Simulation summary

Compound & Case & Method & Remark & Result \\
\hline
isolated neutral Ge–Se diatomic system & lowest electronic state found, relative to the separated-atom limit & scalar-relativistic MP2 & not checked against measurements & pair potential V(r) at r = 0.7 Å 553.8 eV; pair potential V(r) at r = 0.8 Å 312.4 eV; pair potential V(r) at r = 0.9 Å 184.8 eV; pair potential V(r) at r = 1 Å 113.7 eV; pair potential V(r) at r = 1.1 Å 71.36 eV; pair potential V(r) at r = 1.2 Å 44.63 eV \\
an isolated pair of neutral Ca and Cr atoms & lowest electronic state found, relative to the separate atoms & scalar-relativistic LDA & not checked against measurements & pair potential V(r) at r = 1.8 Å 1.282 eV; pair potential V(r) at r = 2 Å 0.433 eV; pair potential V(r) at r = 2.2 Å 0.081 eV; pair potential V(r) at r = 2.4 Å -0.480 eV; pair potential V(r) at r = 2.6 Å -0.826 eV \\
isolated neutral He–Cl diatomic system & lowest electronic state found, relative to the separated-atom limit & scalar-relativistic LDA & not checked against measurements & pair potential V(r) at r = 2 Å 0.106 eV; pair potential V(r) at r = 2.2 Å 0.000 eV; pair potential V(r) at r = 2.4 Å -0.033 eV; pair potential V(r) at r = 2.6 Å -0.037 eV \\
an isolated pair of neutral Zr and Au atoms & lowest electronic state found, relative to the separate atoms & scalar-relativistic CCSD(T) & not checked against measurements & pair potential V(r) at r = 0.35 Å 10639.1 eV; pair potential V(r) at r = 0.8 Å 685.2 eV; pair potential V(r) at r = 0.9 Å 413.1 eV; pair potential V(r) at r = 1 Å 253.8 eV; pair potential V(r) at r = 1.1 Å 158.6 eV; pair potential V(r) at r = 1.2 Å 100.5 eV \\
isolated neutral He–Ru diatomic system & lowest electronic state found, relative to the separated-atom limit & scalar-relativistic LDA & not checked against measurements & pair potential V(r) at r = 2.2 Å 0.110 eV; pair potential V(r) at r = 2.4 Å 0.052 eV; pair potential V(r) at r = 2.6 Å 0.020 eV; pair potential V(r) at r = 2.8 Å 0.001 eV; pair potential V(r) at r = 3 Å -0.008 eV \\
isolated neutral He–Ne diatomic system & lowest electronic state found, relative to the separated-atom limit & scalar-relativistic PBE0 & the same calculation in r2SCAN missed its lab check on noble gases' repulsion below 80 eV & pair potential V(r) at r = 0.6 Å 43.56 eV; pair potential V(r) at r = 0.7 Å 31.43 eV; pair potential V(r) at r = 0.8 Å 22.28 eV; pair potential V(r) at r = 0.9 Å 15.28 eV; pair potential V(r) at r = 1 Å 10.23 eV; pair potential V(r) at r = 1.1 Å 6.763 eV \\
an isolated pair of neutral As and Xe atoms & lowest electronic state found, relative to the separate atoms & scalar-relativistic PBE0 & not checked against measurements & pair potential V(r) at r = 0.7 Å 872.9 eV; pair potential V(r) at r = 0.8 Å 532.7 eV; pair potential V(r) at r = 0.9 Å 331.5 eV; pair potential V(r) at r = 1 Å 214.3 eV; pair potential V(r) at r = 1.1 Å 143.6 eV; pair potential V(r) at r = 1.2 Å 98.45 eV \\
isolated neutral Se–Rb diatomic system & lowest electronic state found, relative to the separated-atom limit & scalar-relativistic CCSD(T) & not checked against measurements & pair potential V(r) at r = 1.4 Å 34.77 eV; pair potential V(r) at r = 1.5 Å 23.84 eV; pair potential V(r) at r = 1.6 Å 16.56 eV; pair potential V(r) at r = 1.8 Å 7.691 eV; pair potential V(r) at r = 2 Å 2.821 eV; pair potential V(r) at r = 2.2 Å 0.191 eV \\
isolated neutral Be–O diatomic system & lowest electronic state found, relative to the separated-atom limit & scalar-relativistic PBE0 & not checked against measurements & pair potential V(r) at r = 0.25 Å 514.9 eV; pair potential V(r) at r = 0.3 Å 341.1 eV; pair potential V(r) at r = 0.35 Å 236.5 eV; pair potential V(r) at r = 0.4 Å 171.1 eV; pair potential V(r) at r = 0.45 Å 128.6 eV; pair potential V(r) at r = 0.5 Å 99.91 eV \\
an isolated pair of neutral H and Cu atoms & lowest electronic state found, relative to the separate atoms & scalar-relativistic ωB97M-V & not checked against measurements & pair potential V(r) at r = 0.05 Å 5742.6 eV; pair potential V(r) at r = 0.07 Å 3616.5 eV; pair potential V(r) at r = 0.1 Å 2130.2 eV; pair potential V(r) at r = 0.125 Å 1496.3 eV; pair potential V(r) at r = 0.15 Å 1101.9 eV; pair potential V(r) at r = 0.2 Å 644.8 eV \\
isolated neutral Te–W diatomic system & lowest electronic state found, relative to the separated-atom limit & scalar-relativistic Hartree-Fock & not checked against measurements & pair potential V(r) at r = 0.4 Å 8366.4 eV; pair potential V(r) at r = 0.45 Å 5783.4 eV; pair potential V(r) at r = 0.5 Å 4131.0 eV; pair potential V(r) at r = 0.6 Å 2265.3 eV; pair potential V(r) at r = 0.7 Å 1300.7 eV; pair potential V(r) at r = 0.8 Å 771.3 eV \\
an isolated pair of neutral Ir and Hg atoms & lowest electronic state found, relative to the separate atoms & scalar-relativistic LDA & not checked against measurements; lacks spin-orbit coupling, which matters here & pair potential V(r) at r = 1.2 Å 139.7 eV; pair potential V(r) at r = 1.3 Å 89.91 eV; pair potential V(r) at r = 1.4 Å 57.74 eV; pair potential V(r) at r = 1.5 Å 36.89 eV; pair potential V(r) at r = 1.6 Å 23.29 eV; pair potential V(r) at r = 1.8 Å 8.455 eV \\
isolated neutral Al–Sn diatomic system & lowest electronic state found, relative to the separated-atom limit & scalar-relativistic Hartree-Fock & not checked against measurements & pair potential V(r) at r = 0.2 Å 11490.1 eV; pair potential V(r) at r = 0.25 Å 7080.7 eV; pair potential V(r) at r = 0.3 Å 4709.0 eV; pair potential V(r) at r = 0.35 Å 3285.2 eV; pair potential V(r) at r = 0.45 Å 1671.1 eV; pair potential V(r) at r = 0.5 Å 1232.9 eV \\
homonuclear pair of neutral molybdenum atoms in isolation & lowest electronic state found, relative to the separated-atom limit & scalar-relativistic r2SCAN & not checked against measurements & pair potential V(r) at r = 0.3 Å 10531.0 eV; pair potential V(r) at r = 0.35 Å 7160.9 eV; pair potential V(r) at r = 0.4 Å 5082.5 eV; pair potential V(r) at r = 0.45 Å 3563.2 eV; pair potential V(r) at r = 0.5 Å 2564.8 eV; pair potential V(r) at r = 0.6 Å 1442.5 eV \\
isolated neutral S–Cu diatomic system & lowest electronic state found, relative to the separated-atom limit & scalar-relativistic ωB97M-V & not checked against measurements & pair potential V(r) at r = 0.5 Å 892.2 eV; pair potential V(r) at r = 0.6 Å 505.8 eV; pair potential V(r) at r = 0.7 Å 278.3 eV; pair potential V(r) at r = 0.8 Å 157.5 eV; pair potential V(r) at r = 0.9 Å 93.13 eV; pair potential V(r) at r = 1 Å 57.16 eV \\
isolated neutral Mo–Te diatomic system & lowest electronic state found, relative to the separated-atom limit & scalar-relativistic CCSD(T) & not checked against measurements & pair potential V(r) at r = 0.8 Å 622.1 eV; pair potential V(r) at r = 0.9 Å 392.8 eV; pair potential V(r) at r = 1 Å 258.1 eV; pair potential V(r) at r = 1.1 Å 172.2 eV; pair potential V(r) at r = 1.2 Å 115.2 eV; pair potential V(r) at r = 1.3 Å 77.33 eV \\
isolated neutral Sc–Xe diatomic system & lowest electronic state found, relative to the separated-atom limit & scalar-relativistic r2SCAN & not checked against measurements & pair potential V(r) at r = 0.6 Å 1072.5 eV; pair potential V(r) at r = 0.7 Å 641.1 eV; pair potential V(r) at r = 0.8 Å 411.8 eV; pair potential V(r) at r = 0.9 Å 278.1 eV; pair potential V(r) at r = 1 Å 191.5 eV; pair potential V(r) at r = 1.1 Å 130.8 eV \\
an isolated pair of neutral Sr and La atoms & lowest electronic state found, relative to the separate atoms & scalar-relativistic MP2 & not checked against measurements & pair potential V(r) at r = 1.5 Å 44.98 eV; pair potential V(r) at r = 1.6 Å 31.89 eV; pair potential V(r) at r = 1.8 Å 15.84 eV; pair potential V(r) at r = 2 Å 7.925 eV; pair potential V(r) at r = 2.2 Å 3.938 eV \\
isolated neutral Tc–Pd diatomic system & lowest electronic state found, relative to the separated-atom limit & scalar-relativistic r2SCAN & not checked against measurements & pair potential V(r) at r = 0.7 Å 950.8 eV; pair potential V(r) at r = 0.8 Å 549.9 eV; pair potential V(r) at r = 0.9 Å 322.8 eV \\
isolated neutral Sc–Ga diatomic system & lowest electronic state found, relative to the separated-atom limit & scalar-relativistic ωB97M-V & not checked against measurements & pair potential V(r) at r = 0.5 Å 1166.5 eV; pair potential V(r) at r = 0.6 Å 623.1 eV; pair potential V(r) at r = 0.7 Å 363.7 eV; pair potential V(r) at r = 0.8 Å 227.7 eV; pair potential V(r) at r = 0.9 Å 148.2 eV; pair potential V(r) at r = 1 Å 97.67 eV \\
an isolated pair of neutral Cd and Xe atoms & lowest electronic state found, relative to the separate atoms & scalar-relativistic Hartree-Fock & not checked against measurements & pair potential V(r) at r = 3.75 Å 0.150 eV \\
isolated neutral C–Pt diatomic system & lowest electronic state found, relative to the separated-atom limit & scalar-relativistic PBE0 & not checked against measurements; lacks spin-orbit coupling, which matters here & pair potential V(r) at r = 1.4 Å -3.405 eV; pair potential V(r) at r = 1.5 Å -5.317 eV \\
isolated neutral Be–N diatomic system & lowest electronic state found, relative to the separated-atom limit & scalar-relativistic r2SCAN & not checked against measurements & pair potential V(r) at r = 1.2 Å -0.152 eV; pair potential V(r) at r = 1.3 Å -1.107 eV \\
isolated neutral Li–V diatomic system & lowest electronic state found, relative to the separated-atom limit & scalar-relativistic r2SCAN & not checked against measurements; r2SCAN's free V atom has a configuration that isn't the lowest in CCSD(T) & pair potential V(r) at r = 0.5 Å 184.7 eV; pair potential V(r) at r = 0.6 Å 111.3 eV; pair potential V(r) at r = 0.7 Å 69.83 eV; pair potential V(r) at r = 0.8 Å 44.03 eV; pair potential V(r) at r = 0.9 Å 27.80 eV; pair potential V(r) at r = 1 Å 17.85 eV \\
isolated neutral Ti–Co diatomic system & lowest electronic state found, relative to the separated-atom limit & scalar-relativistic r2SCAN & not checked against measurements; r2SCAN's free Ti atom has a configuration that isn't the lowest in CCSD(T); r2SCAN's free Co atom has a configuration that isn't the lowest in CCSD(T) & pair potential V(r) at r = 1.4 Å 1.442 eV; pair potential V(r) at r = 1.5 Å -0.891 eV; pair potential V(r) at r = 1.6 Å -1.967 eV \\
an isolated pair of neutral F and Al atoms & lowest electronic state found, relative to the separate atoms & scalar-relativistic MP2 & not checked against measurements & pair potential V(r) at r = 0.1 Å 8853.0 eV; pair potential V(r) at r = 0.125 Å 6216.3 eV; pair potential V(r) at r = 0.15 Å 4597.6 eV; pair potential V(r) at r = 0.2 Å 2776.8 eV; pair potential V(r) at r = 0.25 Å 1790.8 eV; pair potential V(r) at r = 0.3 Å 1191.9 eV \\
isolated neutral Mg–Tl diatomic system & lowest electronic state found, relative to the separated-atom limit & scalar-relativistic ωB97M-V & not checked against measurements & pair potential V(r) at r = 0.25 Å 9197.6 eV; pair potential V(r) at r = 0.3 Å 5909.7 eV; pair potential V(r) at r = 0.35 Å 3992.4 eV; pair potential V(r) at r = 0.4 Å 2796.9 eV; pair potential V(r) at r = 0.45 Å 2004.0 eV; pair potential V(r) at r = 0.5 Å 1459.1 eV \\
isolated neutral Na–Ca diatomic system & lowest electronic state found, relative to the separated-atom limit & scalar-relativistic MP2 & not checked against measurements & pair potential V(r) at r = 0.4 Å 1039.1 eV; pair potential V(r) at r = 0.45 Å 763.8 eV; pair potential V(r) at r = 0.5 Å 559.1 eV; pair potential V(r) at r = 0.6 Å 316.1 eV; pair potential V(r) at r = 0.7 Å 193.6 eV; pair potential V(r) at r = 0.8 Å 127.4 eV \\
isolated neutral As–Y diatomic system & lowest electronic state found, relative to the separated-atom limit & scalar-relativistic LDA & not checked against measurements & pair potential V(r) at r = 1.3 Å 43.98 eV; pair potential V(r) at r = 1.4 Å 28.31 eV; pair potential V(r) at r = 1.5 Å 18.04 eV; pair potential V(r) at r = 1.6 Å 10.70 eV; pair potential V(r) at r = 1.8 Å 2.316 eV; pair potential V(r) at r = 2 Å -1.941 eV \\
isolated neutral Mo–Bi diatomic system & lowest electronic state found, relative to the separated-atom limit & scalar-relativistic Hartree-Fock & not checked against measurements; lacks spin-orbit coupling, which matters here & pair potential V(r) at r = 2 Å 7.138 eV; pair potential V(r) at r = 2.2 Å 3.049 eV; pair potential V(r) at r = 2.4 Å 1.113 eV \\
an isolated pair of neutral F and Si atoms & lowest electronic state found, relative to the separate atoms & scalar-relativistic MP2 & not checked against measurements & pair potential V(r) at r = 0.8 Å 73.32 eV; pair potential V(r) at r = 0.9 Å 38.04 eV; pair potential V(r) at r = 1 Å 17.75 eV; pair potential V(r) at r = 1.1 Å 6.269 eV; pair potential V(r) at r = 1.2 Å -0.122 eV; pair potential V(r) at r = 1.3 Å -3.572 eV \\
an isolated pair of neutral N and V atoms & lowest electronic state found, relative to the separate atoms & scalar-relativistic ωB97M-V & not checked against measurements & pair potential V(r) at r = 0.1 Å 11621.3 eV; pair potential V(r) at r = 0.125 Å 8129.5 eV; pair potential V(r) at r = 0.15 Å 5957.9 eV; pair potential V(r) at r = 0.2 Å 3454.4 eV; pair potential V(r) at r = 0.25 Å 2145.3 eV; pair potential V(r) at r = 0.3 Å 1413.6 eV \\